K2PdBr4F2 (#12); r2SCAN+rVV10; atomic volume 25.2 Å³ per atom
Ca2Ag3Zn4In (P-4m2); DFT-r2SCAN; real part of the dielectric constant at a wavelength of 633 nm -19; imaginary dielectric function ε_2(633 nm) 8.3
Rb3LaSc2Se6 (C2/m); r2SCAN+rVV10; number of 4p electrons per selenium atom in filled states 4.9; band center ε_4p − E_VBM of occupied Se states -1.56 eV
La2Ag3Ga (#44); DFT-r2SCAN; σ_abs/V for a small spherical nanoparticle in water at λ = 400–700 nm 28 μm²/μm³; σ_abs/V for a small spherical nanoparticle in water at λ = 700–1350 nm 6.1 μm²/μm³
Cs2Cu3VF12 (C2/m); r2SCAN+U; valence-band effective DOS at 300 K 6.9e+20 per cm³; splitting between the top valence band and the next same-spin band 0.10 eV; energy separation between the spin-up and spin-down valence-band maxima 0.08 eV
CuAsBrCl6 (#1); r2SCAN+U+rVV10; atomic volume 27.8 Å³ per atom
Pd12Te (#2); DFT-r2SCAN; PDOS(E_F) of palladium 4d orbitals per eV per atom of Pd 1.06; PDOS(E_F) of tellurium 5s orbitals per eV per atom of Te 0.091; PDOS(E_F) of tellurium 5p orbitals per eV per atom of Te 0.43
Co6Ni8Pt (#148); DFT-r2SCAN; local magnetic moment on Co 2.02 μ_B; local magnetic moment on Pt 0.37 μ_B
CaSc2MoO6 (P1); r2SCAN+U; electron band mass 5.70 m_e
Fe4Ir2GaGe (P-4m2); DFT-r2SCAN; C11 327 GPa; C12 85.8 GPa; C13 191 GPa; C33 222 GPa; C44 120 GPa; C66 15.6 GPa
KNpS2 (#166); DFT-HSE06; theoretical direct band gap 1.38 eV
Tl2Zr(AsO4)2 (#147); r2SCAN shifted to the HSE06 gap; direct absorption onset at α = 1 μm⁻¹ 5.00 eV; theoretical E_onset − E_g 0.06 eV; direct absorption onset at α = 10 μm⁻¹ 5.18 eV; α_dir(589 nm) 0.00 per μm; photovoltaic efficiency limit of a 0.5 μm film from direct optical transitions 0.0 %